Relaxed structures from a DFT study of interstitial Pd in B4C (Cm)

They can include metastable forms and reference structures, such as a clean host or a free molecule. Learned potentials proposed many of the starting structures, and made any amorphous part.

A periodic cell (B96C24Pd, charge -1, net moment 1 μB), relaxed in HSE06 with forces of up to 0.12 eV/Å left:
121
Lattice="-4.8622 0 8.8409 -8.7521 -5.594 -0.0004 8.7521 -5.594 0.0004" pbc="T T T"
B -4.386 -8.395 0.04
B -4.379 -2.798 0.004
B 0.84 -9.726 0.509
B 0.841 -7.055 0.51
B 5.253 -6.961 0.517
B -3.442 -6.932 0.517
B 5.311 -4.258 0.52
B -3.499 -4.227 0.517
B 0.81 -4.177 0.496
B 0.806 -1.415 0.496
B -1.963 -9.279 1.329
B -1.962 -7.503 1.326
B -6.409 -6.295 1.332
B 2.351 -4.899 1.335
B -2.004 -3.695 1.321
B -2.003 -1.902 1.317
B -0.585 -10.259 1.413
B 3.81 -7.492 1.443
B 2.321 -6.603 1.358
B -0.586 -6.516 1.415
B -0.596 -4.697 1.419
B -6.43 -4.591 1.353
B -4.945 -3.691 1.445
B -0.601 -0.888 1.422
Pd 2.582 -2.798 1.473
B -4.809 -6.946 1.575
B 3.946 -4.236 1.581
B -3.299 -9.879 2.317
B 0.889 -9.735 2.271
B 0.887 -7.043 2.271
B 5.341 -6.954 2.274
B -3.302 -6.901 2.315
B -3.412 -4.231 2.273
B 0.889 -4.222 2.282
B 0.886 -1.367 2.28
B -2.51 -8.391 2.792
B 1.756 -5.647 2.817
B -6.996 -5.539 2.814
B -2.555 -2.796 2.781
B -4.288 -8.39 2.942
B -8.767 -5.565 2.911
B -0.014 -5.618 2.912
B -4.332 -2.795 2.898
C 1.065 -8.389 3.103
B -4.657 -5.83 3.108
C -3.202 -5.56 3.129
C 5.548 -5.624 3.132
B 4.092 -5.361 3.109
C 1.044 -2.794 3.127
B -0.258 -8.392 3.614
B -0.294 -2.797 3.599
C -5.909 -5.609 3.977
C 2.842 -5.581 3.981
C -1.596 -8.391 4.107
C -1.628 -2.796 4.094
B -6.799 -8.39 4.43
C -5.046 -8.392 4.408
C -9.465 -5.592 4.414
C -0.711 -5.598 4.415
B -6.77 -2.799 4.393
C -5.052 -2.799 4.368
B -2.433 -5.569 4.454
B -2.433 -0.027 4.455
B -5.917 -6.937 4.897
B 2.873 -6.926 4.874
B -5.88 -4.266 4.874
B 2.833 -4.252 4.898
B -1.561 -9.759 4.958
B -1.561 -7.023 4.956
B -1.554 -4.153 4.971
B -1.554 -1.441 4.972
B -4.416 -3.701 5.74
B -4.413 -1.902 5.736
B -4.432 -9.298 5.761
B -7.367 -7.474 5.834
B -4.428 -7.493 5.758
B 1.402 -7.472 5.807
B -8.8 -6.495 5.77
B -0.044 -6.497 5.758
B -8.795 -4.697 5.754
B -0.044 -4.7 5.767
B -7.354 -3.711 5.809
B 1.382 -3.708 5.835
B -3.001 -10.282 5.86
B -3.003 -6.496 5.862
B -2.994 -4.677 5.871
B -2.997 -0.911 5.875
B 2.903 -6.962 6.643
B -5.853 -4.225 6.643
B -1.48 -9.764 6.697
B -5.865 -6.964 6.664
B -1.483 -7.017 6.695
B -1.475 -4.169 6.717
B 2.882 -4.223 6.664
B -1.477 -1.423 6.718
B -5.008 -8.391 7.19
B -9.354 -5.588 7.214
B -0.601 -5.599 7.214
B -5.002 -2.797 7.157
B -6.798 -8.39 7.307
B -11.158 -5.582 7.331
B -2.405 -5.603 7.331
B -6.78 -2.795 7.281
C -1.363 -8.39 7.527
C -5.722 -5.594 7.485
C 3.028 -5.593 7.484
C -1.344 -2.796 7.544
B -2.718 -8.39 7.978
B -7.06 -5.574 7.969
B 1.692 -5.615 7.97
B -2.678 -2.795 8.116
C -4.093 -2.794 8.449
C -4.068 -8.39 8.473
C -8.39 -5.569 8.484
C 0.363 -5.618 8.485
C -7.536 -8.392 8.824
C -11.918 -5.555 8.807
B -4.888 -5.613 8.822
C -3.162 -5.632 8.809
B 3.862 -5.575 8.821
C -7.51 -2.797 8.794

A periodic cell (B96C24Pd, charge -2), relaxed in HSE06:
121
Lattice="-4.8622 0 8.8409 -8.7521 -5.594 -0.0004 8.7521 -5.594 0.0004" pbc="T T T"
B -8.74 -5.6 0.015
C -7.016 -5.6 0.005
B 0.967 -7.044 0.433
B 0.881 -9.762 0.537
B -3.477 -6.943 0.528
B 5.267 -6.933 0.49
B -3.503 -4.208 0.506
B 5.282 -4.218 0.499
B 0.945 -4.142 0.496
B 0.874 -1.448 0.553
B 2.471 -6.487 1.241
B -0.5 -4.632 1.239
B -1.973 -9.288 1.342
B -1.951 -7.495 1.343
B 2.452 -4.679 1.286
B -1.972 -3.647 1.254
B -1.989 -1.877 1.332
B -0.561 -10.283 1.435
B -4.935 -7.499 1.424
B 3.848 -7.464 1.379
B -6.384 -6.523 1.384
B -0.45 -6.525 1.352
B -6.384 -4.706 1.362
B -4.959 -3.676 1.403
B 3.851 -3.7 1.398
B -0.568 -0.908 1.442
B 1.116 -7.108 2.137
B -3.478 -4.185 2.242
B 1.035 -4.188 2.249
B 0.927 -9.768 2.3
B -3.444 -6.995 2.259
B 5.328 -6.948 2.25
B 5.344 -4.209 2.255
B 0.896 -1.48 2.332
B 1.981 -5.609 2.7
B -2.522 -8.396 2.802
B -6.969 -5.613 2.809
B -2.551 -2.751 2.795
B -4.339 -8.398 2.889
B 0.354 -5.8 2.88
B -8.749 -5.598 2.914
B -4.357 -2.775 2.88
C -3.498 -5.621 3.039
C 1.038 -8.402 3.067
C 5.479 -5.581 3.082
Pd -1.424 -4.99 3.09
C 0.985 -2.868 3.163
B -4.778 -5.586 3.594
B 4.156 -5.576 3.596
B -0.273 -7.915 3.697
B -0.322 -3.256 3.896
C -1.639 -8.439 4.113
C -6.077 -5.577 4.141
C 2.817 -5.586 4.083
C -1.674 -2.669 4.128
C -0.262 -6.407 4.165
B -2.436 -11.165 4.438
C -5.078 -8.379 4.393
B 1.913 -8.369 4.394
C -9.455 -5.569 4.412
C -5.088 -2.781 4.391
B 1.94 -2.8 4.418
B -2.711 -5.633 4.509
B -1.569 -9.75 4.933
B -1.679 -7.064 4.924
B 2.817 -6.953 4.937
B 2.809 -4.219 4.946
B -5.945 -6.956 4.958
B -5.971 -4.199 4.955
B -1.621 -3.989 5.021
B -1.561 -1.369 4.952
B -0.002 -6.394 5.728
B -4.434 -9.28 5.761
B -4.436 -7.49 5.784
B -8.805 -6.468 5.772
B -8.814 -4.672 5.764
B -0.094 -4.49 5.785
B -4.455 -3.671 5.777
B -4.43 -1.885 5.765
B -3.004 -10.261 5.864
B -7.369 -7.463 5.865
B 1.376 -7.46 5.884
B -3.028 -6.491 5.916
B -3.041 -4.633 5.88
B -7.398 -3.668 5.86
B 1.383 -3.651 5.899
B -3.002 -0.877 5.875
B -1.485 -9.74 6.691
B -10.237 -6.975 6.703
B -5.858 -6.962 6.694
B -1.466 -6.987 6.65
B 2.895 -6.953 6.69
B -5.876 -4.197 6.693
B 2.895 -4.209 6.697
B -1.517 -4.102 6.731
B -0.591 -5.519 7.144
B -4.98 -8.392 7.21
B -9.361 -5.566 7.215
B -4.994 -2.781 7.215
B -6.759 -8.372 7.339
B -11.159 -5.572 7.346
B -2.383 -5.556 7.307
B -6.778 -2.778 7.323
C -1.318 -8.352 7.497
C -5.708 -5.587 7.494
C 3.044 -5.586 7.524
C -1.346 -2.726 7.557
B -2.667 -8.396 7.93
B -7.046 -5.571 7.994
B 1.686 -5.581 7.955
B -2.688 -2.769 7.992
C -3.997 -8.43 8.461
C -8.393 -5.576 8.497
C 0.348 -5.571 8.461
C -4.03 -2.776 8.485
B -9.206 -8.371 8.837
C -7.481 -8.376 8.82
B -0.472 -8.369 8.813
B -4.795 -5.605 8.782
C -3.059 -5.586 8.77
C -7.507 -2.761 8.794

A periodic cell (B96C24Pd, charge -3, net moment 1 μB), relaxed in HSE06:
121
Lattice="-4.8622 0 8.8409 -8.7521 -5.594 -0.0004 8.7521 -5.594 0.0004" pbc="T T T"
B -8.744 -5.6 0.019
C -7.016 -5.602 0.002
B 0.952 -7.043 0.441
B 0.886 -9.767 0.539
B -3.475 -6.948 0.515
B 5.257 -6.924 0.485
B -3.509 -4.195 0.497
B 5.28 -4.22 0.493
B 0.932 -4.141 0.508
B 0.879 -1.446 0.555
B 2.459 -6.485 1.243
B -0.528 -4.61 1.215
B -1.987 -3.632 1.248
B -1.972 -9.293 1.337
B -1.953 -7.503 1.332
B 2.439 -4.681 1.291
B -1.995 -1.868 1.329
B -0.553 -10.286 1.441
B -4.934 -7.5 1.416
B 3.837 -7.457 1.373
B -6.375 -6.524 1.384
B -0.464 -6.524 1.367
B -6.374 -4.712 1.358
B -4.967 -3.668 1.394
B 3.845 -3.7 1.394
B -0.563 -0.907 1.446
B 1.108 -7.117 2.145
B -3.441 -6.994 2.237
B 5.319 -6.942 2.245
B -3.485 -4.174 2.221
B 5.34 -4.206 2.249
B -7.805 -4.187 2.3
B 1.015 -4.197 2.265
B 0.906 -1.481 2.337
B 1.972 -5.612 2.707
B -2.523 -8.396 2.792
B -6.921 -5.617 2.817
B -2.564 -2.739 2.79
B -4.34 -8.393 2.881
B -8.726 -5.601 2.918
B -4.363 -2.774 2.875
B 0.357 -5.847 2.956
C -3.486 -5.608 2.952
Pd -1.409 -5.014 3.028
C 1.054 -8.422 3.064
C 5.478 -5.574 3.08
C 0.976 -2.871 3.168
B 4.156 -5.575 3.592
B -0.245 -7.945 3.728
B -4.597 -5.55 3.801
B -0.35 -3.291 3.867
C -1.647 -8.433 4.102
C -6.007 -5.575 4.138
C 2.821 -5.587 4.086
C -1.689 -2.672 4.118
C -0.209 -6.488 4.226
B -2.432 -11.164 4.434
C -5.081 -8.381 4.392
B 1.924 -8.375 4.396
C -9.451 -5.565 4.41
C -5.09 -2.778 4.397
B 1.933 -2.799 4.42
B -2.774 -5.585 4.505
B -1.577 -9.74 4.932
B -1.685 -7.026 4.884
B 2.823 -6.954 4.943
B 2.808 -4.218 4.945
B -1.56 -1.373 4.944
B -5.943 -6.948 4.96
B -5.97 -4.205 4.966
B -1.648 -4.021 4.993
B -4.437 -9.284 5.76
B -4.437 -7.501 5.786
B -8.804 -6.464 5.767
B 0.027 -6.386 5.767
B -8.816 -4.664 5.762
B -0.099 -4.504 5.789
B -4.461 -3.66 5.794
B -4.425 -1.883 5.773
B -3.005 -10.264 5.863
B -7.368 -7.46 5.864
B 1.393 -7.449 5.908
B -3.032 -6.496 5.901
B -3.071 -4.624 5.884
B -7.395 -3.661 5.862
B 1.374 -3.652 5.899
B -2.998 -0.878 5.872
B -1.473 -6.978 6.64
B -1.489 -9.737 6.688
B -10.234 -6.973 6.697
B -5.857 -6.966 6.693
B 2.91 -6.954 6.698
B -5.878 -4.193 6.703
B 2.89 -4.213 6.696
B -1.514 -4.1 6.715
B -4.984 -8.397 7.212
B -9.361 -5.562 7.209
B -0.616 -5.518 7.151
B -4.988 -2.778 7.225
B -6.761 -8.375 7.334
B -11.159 -5.573 7.342
B -2.408 -5.547 7.3
B -6.771 -2.772 7.33
C -1.328 -8.348 7.489
C -5.71 -5.592 7.495
C 3.037 -5.585 7.529
C -1.343 -2.724 7.546
B -2.674 -8.379 7.931
B 1.66 -5.6 7.906
B -7.044 -5.562 8.004
B -2.683 -2.784 7.983
C -4.001 -8.431 8.465
C -8.395 -5.57 8.493
C 0.336 -5.567 8.457
C -4.02 -2.776 8.492
B -9.208 -8.373 8.83
C -7.482 -8.384 8.811
B -0.48 -8.358 8.805
B -4.805 -5.606 8.788
C -3.073 -5.584 8.771
C -7.516 -2.744 8.789

A periodic cell (B96C24Pd, charge +4), relaxed in HSE06 with forces of up to 0.23 eV/Å left:
121
Lattice="-4.8622 0 8.8409 -8.7521 -5.594 -0.0004 8.7521 -5.594 0.0004" pbc="T T T"
B 0.876 -9.767 0.513
B 0.901 -7.059 0.509
B -3.501 -6.969 0.511
B 5.141 -6.906 0.503
B -3.609 -4.281 0.49
B 0.938 -4.176 0.504
B 5.262 -4.226 0.509
B 0.892 -1.444 0.518
B -1.986 -9.294 1.327
B -1.996 -7.506 1.326
B -6.361 -6.513 1.347
B 2.365 -6.49 1.316
B -6.401 -4.722 1.322
B 2.431 -4.709 1.338
B -2.269 -3.608 1.285
B -2.118 -1.804 1.31
B -0.568 -10.271 1.414
B -4.937 -7.495 1.427
B 3.755 -7.5 1.421
B -0.55 -6.548 1.423
B -5.018 -3.715 1.419
B 3.835 -3.706 1.43
B -0.576 -0.85 1.404
B -0.394 -4.857 1.457
B 0.943 -9.775 2.266
B 0.972 -7.068 2.273
B -7.766 -7.007 2.321
B -3.421 -6.971 2.255
B 5.227 -6.941 2.271
B -3.538 -4.24 2.259
B 1.063 -4.21 2.333
B 5.34 -4.219 2.255
Pd -0.659 -2.973 2.299
B -2.531 -8.395 2.777
B -6.926 -5.589 2.802
B 1.865 -5.643 2.816
B -4.311 -8.395 2.893
B 0.075 -5.669 2.939
B -8.726 -5.587 2.897
B -4.477 -2.793 2.905
B -2.739 -2.771 2.868
C 1.089 -8.418 3.085
C -3.304 -5.599 3.077
C 5.447 -5.58 3.085
C 1.107 -2.792 3.246
B -0.257 -8.421 3.564
B -4.647 -5.601 3.559
B 4.117 -5.596 3.579
C -1.596 -8.403 4.073
C -5.982 -5.595 4.087
C 2.783 -5.619 4.103
C -1.789 -2.821 4.112
B -6.63 -8.4 4.414
C -4.982 -8.396 4.408
C -9.469 -5.597 4.358
B -2.44 -5.618 4.393
C -0.706 -5.618 4.371
B 6.313 -5.595 4.396
B -6.823 -2.815 4.423
C -5.116 -2.808 4.409
B 0.351 -2.798 4.739
B -1.559 -9.768 4.924
B -1.55 -7.041 4.921
B -5.864 -6.93 4.948
B -1.6 -4.17 4.908
B -1.584 -1.456 4.899
B 2.81 -6.979 4.956
B 2.885 -4.276 4.95
B -5.941 -4.241 4.951
B -8.851 -6.564 5.675
B -0.035 -6.487 5.734
B -8.793 -4.728 5.725
B -0.104 -4.65 5.677
B -2.987 -10.306 5.844
B -4.393 -9.311 5.768
B -4.39 -7.496 5.77
B 1.366 -7.49 5.842
B -2.981 -6.506 5.843
B -3.02 -4.698 5.843
B -7.388 -3.724 5.845
B -4.443 -3.712 5.77
B -4.442 -1.917 5.768
B -3.015 -0.932 5.838
B -7.307 -7.503 5.85
B 1.441 -3.696 5.85
B -5.826 -6.962 6.71
B -1.456 -7.012 6.665
B 2.878 -6.984 6.698
B -10.217 -4.203 6.668
B -5.876 -4.225 6.698
B -1.507 -4.17 6.681
B 2.923 -4.247 6.707
B -1.508 -1.449 6.677
B -4.977 -8.402 7.223
B -9.359 -5.643 7.183
B -0.594 -5.565 7.182
B -5 -2.81 7.221
B -11.154 -5.62 7.313
B -2.391 -5.601 7.304
B -6.811 -2.802 7.317
B -6.759 -8.401 7.351
C -1.361 -8.4 7.464
C -5.732 -5.597 7.527
C 3.014 -5.608 7.514
C -1.35 -2.808 7.498
B -2.702 -8.413 7.957
B -7.083 -5.588 7.99
B 1.675 -5.619 8.01
B -2.698 -2.796 7.97
C -4.031 -8.41 8.496
C -8.434 -5.622 8.474
C 0.319 -5.575 8.483
C -4.034 -2.81 8.505
C -7.505 -8.395 8.81
B -0.543 -8.392 8.8
C -11.88 -5.615 8.809
B -4.825 -5.624 8.815
C -3.101 -5.61 8.8
C -7.602 -2.785 8.778
B -0.485 -2.803 8.828
B -4.851 -0.008 8.82

A periodic cell (B96C24Pd, charge +3, net moment 1 μB), relaxed in HSE06 with forces of up to 0.22 eV/Å left:
121
Lattice="-4.8622 0 8.8409 -8.7521 -5.594 -0.0004 8.7521 -5.594 0.0004" pbc="T T T"
B 0.882 -9.76 0.512
B -3.499 -6.973 0.511
B 0.886 -7.047 0.511
B 5.167 -6.932 0.514
B -3.583 -4.276 0.506
B 0.904 -4.174 0.511
B 5.257 -4.238 0.511
B 0.898 -1.441 0.513
B -1.99 -9.3 1.328
B -1.992 -7.508 1.326
B -6.353 -6.506 1.338
B 2.363 -6.503 1.323
B -6.388 -4.711 1.322
B 2.405 -4.708 1.336
B -2.127 -3.751 1.281
B -2.104 -1.835 1.287
B -0.563 -10.272 1.415
B -4.934 -7.495 1.424
B 3.757 -7.497 1.419
B -0.564 -6.53 1.419
B -0.548 -4.78 1.399
B -4.997 -3.714 1.421
B 3.821 -3.714 1.426
B -0.573 -0.847 1.392
B 0.95 -9.765 2.265
B -7.727 -7.008 2.311
B -3.42 -6.98 2.256
B 0.951 -7.043 2.266
B 5.245 -6.964 2.267
B -3.508 -4.244 2.264
B 1.034 -4.2 2.314
B 5.334 -4.229 2.256
Pd -0.663 -2.845 2.389
B -2.536 -8.402 2.775
B -6.92 -5.582 2.797
B 1.836 -5.629 2.8
B -4.318 -8.402 2.89
B -8.716 -5.584 2.896
B 0.041 -5.632 2.904
B -4.447 -2.805 2.901
B -2.717 -2.801 2.892
C 1.087 -8.403 3.082
C -3.303 -5.613 3.082
C 5.448 -5.594 3.086
C 1.14 -2.797 3.211
B -0.259 -8.405 3.558
B -4.645 -5.598 3.556
B 4.108 -5.611 3.559
C -1.598 -8.403 4.071
C -5.978 -5.593 4.085
C 2.774 -5.618 4.087
C -1.765 -2.818 4.147
B -6.645 -8.404 4.417
C -4.991 -8.401 4.405
C -9.467 -5.596 4.362
B -2.443 -5.62 4.401
C -0.715 -5.613 4.365
B 6.311 -5.597 4.401
B -6.821 -2.811 4.418
C -5.11 -2.809 4.402
B 0.323 -2.79 4.697
B -1.557 -9.766 4.924
B -1.553 -7.041 4.923
B 2.811 -6.976 4.949
B -5.872 -6.933 4.945
B 2.876 -4.279 4.945
B -5.94 -4.237 4.947
B -1.606 -4.174 4.928
B -1.601 -1.454 4.927
B -8.856 -6.551 5.682
B -0.038 -6.492 5.733
B -8.791 -4.723 5.728
B -0.107 -4.668 5.683
B -2.986 -10.297 5.846
B -4.402 -9.312 5.767
B -7.322 -7.505 5.841
B -4.398 -7.5 5.767
B 1.367 -7.491 5.843
B -2.985 -6.512 5.849
B -7.385 -3.719 5.844
B -4.441 -3.71 5.768
B 1.423 -3.698 5.841
B -4.441 -1.914 5.766
B -3.022 -4.706 5.851
B -3.019 -0.917 5.851
B -5.833 -6.963 6.703
B -1.458 -7.018 6.67
B 2.879 -6.985 6.694
B -10.215 -4.195 6.672
B -5.874 -4.225 6.692
B -1.507 -4.179 6.688
B 2.915 -4.248 6.702
B -1.51 -1.44 6.687
B -4.984 -8.402 7.219
B -9.352 -5.636 7.19
B -0.596 -5.576 7.188
B -4.996 -2.808 7.216
B -6.769 -8.402 7.343
B -11.15 -5.608 7.316
B -2.398 -5.606 7.314
B -6.805 -2.808 7.32
C -1.351 -8.4 7.48
C -5.734 -5.602 7.514
C 3.018 -5.607 7.513
C -1.349 -2.809 7.5
B -2.695 -8.402 7.97
B -7.074 -5.582 8.01
B 1.681 -5.631 8.02
B -2.697 -2.806 7.973
C -4.033 -8.402 8.491
C -8.428 -5.619 8.482
C 0.324 -5.592 8.486
C -4.033 -2.808 8.499
C -7.507 -8.401 8.809
B -0.519 -8.401 8.814
C -11.872 -5.605 8.806
B -4.839 -5.613 8.817
C -3.116 -5.606 8.805
C -7.564 -2.808 8.797
B -0.486 -2.809 8.83
B -4.841 -0.006 8.818

A periodic cell (B96C24Pd, charge -4), relaxed in HSE06:
121
Lattice="-4.8622 0 8.8409 -8.7521 -5.594 -0.0004 8.7521 -5.594 0.0004" pbc="T T T"
B 0.866 -9.779 0.525
B -3.485 -6.952 0.505
B 0.916 -7.047 0.477
B 5.243 -6.905 0.476
B -3.516 -4.186 0.488
B 5.292 -4.241 0.473
B 0.92 -4.146 0.527
B 0.86 -1.431 0.541
B -0.559 -4.583 1.185
B -2.002 -3.618 1.232
B -1.981 -9.292 1.329
B -1.972 -7.506 1.327
B 2.429 -6.492 1.268
B -6.384 -4.717 1.343
B 2.411 -4.695 1.317
B -2.011 -1.859 1.328
B -0.567 -10.281 1.437
B -4.945 -7.503 1.403
B 3.822 -7.457 1.374
B -6.386 -6.521 1.371
B -0.499 -6.525 1.409
B -4.974 -3.67 1.386
B 3.836 -3.712 1.387
B -0.58 -0.903 1.441
B 1.071 -7.125 2.188
B -3.453 -6.992 2.224
B 5.306 -6.941 2.242
B -3.495 -4.176 2.211
B 5.33 -4.206 2.235
B -7.804 -4.19 2.294
B 0.977 -4.203 2.292
B 0.903 -1.474 2.327
B 1.928 -5.625 2.744
B -2.538 -8.398 2.773
B -6.91 -5.617 2.81
B -2.577 -2.736 2.787
B -4.347 -8.393 2.87
B -8.722 -5.597 2.91
C -3.47 -5.606 2.935
B -4.368 -2.779 2.87
Pd -1.382 -4.973 2.972
C 1.077 -8.446 3.088
B 0.32 -5.92 3.109
C 5.477 -5.571 3.076
C 0.976 -2.86 3.169
B 4.155 -5.57 3.584
B -0.194 -7.973 3.815
B -0.36 -3.289 3.835
B -4.53 -5.543 3.862
C -1.648 -8.413 4.064
C -5.976 -5.575 4.127
C 2.828 -5.592 4.094
C -1.692 -2.669 4.113
B -2.419 -11.153 4.421
C -5.079 -8.383 4.385
C -0.139 -6.572 4.441
C -9.439 -5.554 4.402
B -6.788 -2.795 4.397
C -5.075 -2.79 4.394
B 1.93 -2.793 4.421
B -2.765 -5.575 4.489
B -1.678 -6.992 4.843
B -1.572 -9.713 4.917
B 2.812 -4.213 4.943
B -1.545 -1.366 4.933
B 2.869 -6.964 4.953
B -5.929 -6.943 4.952
B -5.95 -4.216 4.969
B -1.638 -4.042 4.984
B -2.999 -10.258 5.849
B -4.434 -9.286 5.756
B -4.419 -7.507 5.775
B -8.791 -6.448 5.76
B -8.809 -4.645 5.758
B -0.094 -4.487 5.838
B -4.44 -3.673 5.79
B -4.378 -1.901 5.77
B -7.353 -7.444 5.86
B -3.002 -6.508 5.873
B 0.168 -6.289 5.944
B -3.071 -4.633 5.868
B -7.372 -3.65 5.865
B 1.376 -3.627 5.909
B -2.976 -0.873 5.857
B 1.476 -7.427 5.965
B -1.49 -9.725 6.679
B -10.222 -6.961 6.686
B -5.842 -6.967 6.686
B -1.444 -6.951 6.656
B -5.862 -4.199 6.711
B 2.893 -4.227 6.687
B -1.522 -4.093 6.717
B -5.743 -1.369 6.701
B -4.978 -8.401 7.207
B -9.358 -5.549 7.201
B -0.691 -5.499 7.24
B -4.94 -2.793 7.224
B -6.752 -8.374 7.33
B -11.163 -5.565 7.328
B -2.447 -5.55 7.308
B -6.726 -2.776 7.344
C -1.338 -8.341 7.486
B 1.444 -5.768 7.465
C -5.706 -5.602 7.498
C 2.955 -5.602 7.489
C -1.342 -2.707 7.535
B -2.678 -8.352 7.951
B -7.038 -5.555 8.013
B -2.672 -2.787 7.988
C -4.009 -8.424 8.474
C -8.396 -5.565 8.486
C 0.332 -5.569 8.458
C -4.002 -2.783 8.507
B -9.21 -8.381 8.823
C -7.484 -8.392 8.803
B -0.487 -8.351 8.803
C -11.907 -5.6 8.822
B -4.826 -5.611 8.81
C -3.104 -5.593 8.792
B 3.805 -5.595 8.837
C -7.517 -2.725 8.787

A periodic cell (B96C24Pd, charge +2, net moment 2 μB), relaxed in HSE06 with forces of up to 0.14 eV/Å left:
121
Lattice="-4.8622 0 8.8409 -8.7521 -5.594 -0.0004 8.7521 -5.594 0.0004" pbc="T T T"
C -2.664 -8.422 0.002
B -4.381 -2.821 0.029
C -2.665 -2.807 0.002
B 4.372 -2.815 0.028
B -0.005 -0.021 0.012
B 0 -5.614 0.056
B 0.86 -9.774 0.531
B 0.872 -7.055 0.534
B -3.515 -6.977 0.546
B -3.515 -4.253 0.547
B 0.873 -4.173 0.535
B 0.859 -1.455 0.532
B 5.237 -6.977 0.554
B 5.237 -4.253 0.553
B -6.389 -6.517 1.341
B -6.387 -4.717 1.338
B 2.382 -4.716 1.349
B -0.585 -10.296 1.442
B -2.01 -9.311 1.361
B -2.001 -7.515 1.358
B 2.38 -6.518 1.35
B -2.003 -3.72 1.36
B -2.007 -1.923 1.359
B -0.587 -0.928 1.444
B -4.958 -7.498 1.452
B 3.799 -7.502 1.452
B -0.572 -6.523 1.46
B -0.57 -4.702 1.459
B -4.959 -3.726 1.456
B 3.798 -3.723 1.453
B 0.931 -9.779 2.272
B -3.435 -6.99 2.289
B 0.949 -7.036 2.275
B -3.435 -4.239 2.289
B 0.95 -4.193 2.277
B 5.314 -4.24 2.293
B -3.436 -1.394 2.294
B 0.929 -1.447 2.273
B -2.565 -8.411 2.81
B -6.972 -5.614 2.754
B 1.827 -5.615 2.79
B -2.565 -2.817 2.81
B -4.363 -8.417 2.917
B -8.746 -5.613 2.913
B 0.052 -5.613 2.914
B -4.362 -2.811 2.919
C 1.075 -8.404 3.095
C -3.267 -5.613 3.113
C 5.456 -5.613 3.112
C 1.073 -2.823 3.095
B -0.277 -8.437 3.543
B -4.646 -5.614 3.502
B -0.278 -2.792 3.544
B 4.106 -5.614 3.561
C -6.021 -5.612 4.024
C -1.601 -8.424 4.088
C 2.768 -5.616 4.083
C -1.602 -2.804 4.088
C -5.107 -8.435 4.396
B 1.899 -8.369 4.428
C -9.465 -5.616 4.412
B -2.345 -5.616 4.401
C -0.649 -5.613 4.4
B 1.902 -2.86 4.425
C -5.105 -2.797 4.4
B -2.437 -0.022 4.433
B -1.491 -7.069 4.937
B -6.041 -7.014 4.892
B 2.804 -4.273 4.949
B -6.038 -4.213 4.894
B -1.493 -4.161 4.937
B -1.567 -9.774 4.959
B 2.804 -6.957 4.95
B -1.567 -1.456 4.96
B -4.449 -9.377 5.798
B -4.4 -7.677 5.751
B -8.827 -6.516 5.781
B -0.021 -6.502 5.776
B -8.824 -4.718 5.778
B -0.021 -4.729 5.773
B -4.406 -3.561 5.757
B -4.448 -1.857 5.794
B -3 -10.308 5.869
B -7.42 -7.527 5.865
B 1.374 -7.478 5.866
B -2.829 -6.576 5.873
Pd -4.643 -5.618 5.864
B -2.832 -4.65 5.872
B -7.421 -3.698 5.869
B 1.373 -3.746 5.866
B -3.003 -0.917 5.872
B -1.496 -9.784 6.711
B -1.422 -7.054 6.727
B 2.87 -6.962 6.713
B 2.867 -4.265 6.713
B -1.423 -4.173 6.728
B -1.497 -1.443 6.712
B -5.98 -7.052 6.777
B -5.977 -4.172 6.777
B -5.014 -8.449 7.243
B -9.386 -5.613 7.228
B -0.556 -5.613 7.24
B -5.014 -2.778 7.244
B -11.172 -5.613 7.341
B -6.824 -8.46 7.356
B -2.321 -5.613 7.371
B -6.823 -2.765 7.358
C -1.349 -8.417 7.547
C 3.011 -5.614 7.539
C -1.348 -2.811 7.545
C -5.773 -5.611 7.618
B -2.697 -8.428 8.023
B -7.141 -5.616 8.019
B -2.697 -2.802 8.021
B 1.687 -5.615 8.06
C -4.049 -8.414 8.508
C -8.463 -5.614 8.53
C 0.346 -5.615 8.546
C -4.048 -2.814 8.508
C -11.899 -5.615 8.823
C -3.119 -5.615 8.83
